First-principles data

Formula  Case  Theory  Remark  log10 of an upper limit on the rate constant (cm³ molecule⁻¹ s⁻¹) at 100 °C in the high-pressure limit  log10 of an upper limit on the rate constant (cm³ molecule⁻¹ s⁻¹) at 200 °C in the high-pressure limit  log10 of an upper limit on the rate constant (cm³ molecule⁻¹ s⁻¹) at 300 °C in the high-pressure limit  log10 of an upper limit on the rate constant (cm³ molecule⁻¹ s⁻¹) at 400 °C in the high-pressure limit
bimolecular gas-phase exchange Zr(CH₃)F₃ + Al(CH₃)₃ → Zr(CH₃)₂F₂ + Al(CH₃)₂F  -  collision-limit rate theory on ωB97M-V//ωB97X-D3(BJ)  not checked against measurements; no saddle was found, and the real rate may be far lower; the pair may be trapped as a complex  -12.1  -11.3  -10.7  -10.4
protonolysis reaction Al(OH)₂F(g) + H₂O(g) → Al(OH)₃(g) + HF(g)  -  collision-limit rate theory on PW6B95-D3(BJ)//ωB97X-D3(BJ)  the same calculation in ωB97M-V missed its lab check on rates; no saddle was found, and the real rate may be far lower  -16.5  -15.1  -14.2  -13.5
gas-phase protolysis Co(acac)2 + (CH3)2NNH2 → Co(CH3N(CH3)NH)(acac) + Hacac  Hacac: acetylacetone (enol), acac: acetylacetonate  collision-limit rate theory on ωB97M-V//ωB97X-D3(BJ)  this method missed its lab check on rates; no saddle was found, and the real rate may be far lower; a ground state's spin is unsure  -26.7  -22.7  -20.1  -18.3
bimolecular gas-phase exchange CuI + SiH₂Cl₂ → CuH + SiHCl₂I  -  collision-limit rate theory on ωB97M-V//ωB97X-D3(BJ)  not checked against measurements; no saddle was found, and the real rate may be far lower; a second search found a slower path, over a saddle  -22.0  -19.4  -17.6  -16.4
bimolecular gas-phase exchange YCl₃ + AlH(CH₃)₂ → YHCl₂ + Al(CH₃)₂Cl  -  collision-limit rate theory on PBE0-D3(BJ)//ωB97X-D3(BJ)  not checked against measurements; no saddle was found, and the real rate may be far lower; the pair may be trapped as a complex  -17.2  -15.3  -14.1  -13.2
the gas-phase abstraction SiH(N(CH3)2)3 + Br → Si(N(CH3)2)3 + HBr  -  collision-limit rate theory on PW6B95-D3(BJ)//ωB97X-D3(BJ)  no saddle was found, and the real rate may be far lower  -10.8  -10.1  -9.8  -9.6
bimolecular gas-phase exchange WH₃(O)Cl + BH₃ → WH₄(O) + BH₂Cl  -  collision-limit rate theory on ωB97M-V//ωB97X-D3(BJ)  not checked against measurements; no saddle was found, and the real rate may be far lower; the pair may be trapped as a complex  -21.5  -18.8  -16.9  -15.7
TiBr₄ + GeH₃ → TiBr₃ + GeH₃Br (abstraction, gas phase)  -  collision theory for hard spheres 5 Å across  not checked against measurements; no saddle was found, and the real rate may be far lower  -9.6  -9.5  -9.5  -9.4
gas-phase abstraction Si(CH3)3(N(CH3)2) + Br → Si(CH2)(CH3)2(N(CH3)2) + HBr  -  collision-limit rate theory on PW6B95-D3(BJ)//ωB97X-D3(BJ)  no saddle was found, and the real rate may be far lower  -16.1  -14.3  -13.1  -12.3